Computed values

CCSD(T)//ωB97X-D3(BJ) gives the gas-phase dissociative electron attachment e⁻ + MeOCH2CH2OMe → CH3OCH2CH2⁻ (as loosely held pieces) + OCH3 (parent molecule: 1,2-dimethoxyethane) (remark: not checked against measurements) a thermodynamic energy threshold E_thr at 0 K of 2.50 eV.
CCSD(T)//ωB97X-D3(BJ) predicts that electron-impact cracking of OsI3 gas to OsI2⁺ + I + 2e⁻ (remark: not checked against measurements) has a thermodynamic energy threshold E_thr at 0 K of 10.59 eV.
PBE0-D3(BJ)//ωB97X-D3(BJ) gives the gas-phase ion-pair formation e⁻ + GaPhCl2 → GaCl2⁻ + Ph⁺ + e⁻ (remark: not checked against measurements) a thermodynamic energy threshold E_thr at 0 K of 8.82 eV.
r²SCAN-D4//ωB97X-D3(BJ) predicts that the gas-phase ion-pair formation e⁻ + IrH(PF3)4 → Ir(PF3)4⁺ + H⁻ + e⁻ (remark: not checked against measurements) has a thermodynamic energy threshold E_thr at 0 K of 9.84 eV.
B2GP-PLYP-D3(BJ)//ωB97X-D3(BJ) predicts that the gas-phase dissociative electron attachment e⁻ + SF2Cl → SFCl + F⁻ (remark: not checked against measurements) has a thermodynamic energy threshold E_thr at 0 K of -1.27 eV.
B2GP-PLYP-D3(BJ)//ωB97X-D3(BJ) predicts that the gas-phase electron-impact dissociative ionization NbF3Cl2 + e⁻ → Cl⁺ + NbF3Cl + 2e⁻ (remark: not checked against measurements) has a thermodynamic energy threshold E_thr at 0 K of 16.39 eV.
B2GP-PLYP-D3(BJ)//ωB97X-D3(BJ) gives the gas-phase dissociative ionization e⁻ + AlBr3(PMe3) → AlBr2(PMe3)⁺ + Br + 2 e⁻ (remark: not checked against measurements) a thermodynamic energy threshold E_thr at 0 K of 10.13 eV.
ωB97M-V//ωB97X-D3(BJ) predicts that the gas-phase dissociative electron attachment e⁻ + Ta(NtBu)(NEt2)2 → Ta(NEt2)2⁻ + NtBu (remark: not checked against measurements; a ground state's spin is unsure) has a thermodynamic energy threshold E_thr at 0 K of 5.77 eV.
PBE0-D3(BJ)//ωB97X-D3(BJ) predicts that the gas-phase dissociative ionization e⁻ + AlMe2(PH3) → AlMe(PH3) + CH3⁺ + 2 e⁻ (remark: not checked against measurements) has a thermodynamic energy threshold E_thr at 0 K of 12.30 eV.
r²SCAN-D4//ωB97X-D3(BJ) predicts that the gas-phase dissociative ionization e⁻ + SiCl3(OiPr) → SiCl3 + OiPr⁺ (rearranged) + 2 e⁻ (remark: not checked against measurements) has a thermodynamic energy threshold E_thr at 0 K of 10.45 eV.
r²SCAN-D4//ωB97X-D3(BJ) predicts that the gas-phase electron-impact dissociative ionization GeCl3(OH) + e⁻ → Cl⁺ + GeCl2(OH) + 2e⁻ (remark: not checked against measurements) has a thermodynamic energy threshold E_thr at 0 K of 16.81 eV.
r²SCAN-D4//ωB97X-D3(BJ) predicts that the gas-phase dissociative ionization e⁻ + GaMe(OH) → GaMe⁺ + OH + 2 e⁻ (remark: not checked against measurements) has a thermodynamic energy threshold E_thr at 0 K of 10.77 eV.
r²SCAN-D4//ωB97X-D3(BJ) gives the gas-phase electron-impact dissociative ionization MoSCl + e⁻ → Cl⁺ + MoS + 2e⁻ (remark: not checked against measurements) a thermodynamic energy threshold E_thr at 0 K of 17.49 eV.
r²SCAN-D4//ωB97X-D3(BJ) predicts that the gas-phase dissociative electron attachment e⁻ + CFI → CI + F⁻ (remark: not checked against measurements) has a thermodynamic energy threshold E_thr at 0 K of 1.67 eV.
B2GP-PLYP-D3(BJ)//ωB97X-D3(BJ) gives the gas-phase dissociative ionization e⁻ + CoCl(CO) → Co(CO)⁺ + Cl + 2 e⁻ (remark: not checked against measurements) a thermodynamic energy threshold E_thr at 0 K of 11.55 eV.
B2GP-PLYP-D3(BJ)//ωB97X-D3(BJ) predicts that the gas-phase ion-pair formation e⁻ + SiCl(NMe2) → Si(NMe2)⁺ + Cl⁻ + e⁻ (remark: not checked against measurements) has a thermodynamic energy threshold E_thr at 0 K of 7.29 eV.